Computed values

Q: What does rev-vdW-DF2 give for Ag substituting for one Rh atom at a depth of 3.7 Å in Rh(100)?
A: The Ag height above the topmost atoms of the clean surface is -3.73 Å, the Ag displacement from the ideal lattice site is 0.01 Å, the distance from the silver atom to its nearest rhodium neighbor is 2.74 Å, the Bader charge on Ag is 0.02 e and the largest atomic displacement in the host lattice is 0.06 Å.